DFT results

Crystal & Case & Theory & Remark & Result \\
\hline
otherwise clean Si(001)-2×1 & band of the Ge-H stretch of GeH bonded to three Si (one mode per cell) at the reacting site before the step Cl* + H* → HCl(g) (at neighbouring atoms of two dimers in one row (Si-Cl and Ge-H)), 2.4 nm² cell & r2SCAN+rVV10 & - & harmonic frequency 2095 1/cm; Morse-estimated fundamental ν01 2016 1/cm; harmonic vibrational frequency upon H-to-D isotopic substitution 1491 1/cm \\
SiO2 (amorphous, surface OH: 4.1 nm⁻²) & band of the O-H stretch of hydrogen-bonded OH bonded to Si (the 3rd highest in wavenumber of 3 such; one mode per cell) at the reacting site after the step O-H* + SiMe3(NMe2) → O-SiMe2(NMe2)* + CH4, supercell cross-section 1.5 nm² & rev-vdW-DF2 & such values missed their lab check in r2SCAN+rVV10; one small patch, and a learned potential made the glass; the product may have lower forms & harmonic frequency 2176 1/cm \\